formula, system, theory, remark, vacuum-referenced Sr 3d5/2 core-level binding energy calibrated against one experimental peak [eV]
"hydroxylated tetragonal SrTiO3(001), SrO-ended, with 3.3 OH that bridge two Sr and 3.3 lattice OH per nm²", surface Sr atom (bonded to 8 O; 1.6 Å below the surface's top heavy atom; one of 8 alike), r²SCAN ΔSCF on r²SCAN+rVV10 geometries, "its lab check passed, but had no case like this; the real surface's full reconstruction is left out; the surface is metastable, as it has a lower form; its calibration, in a metal, may not carry over", 136.70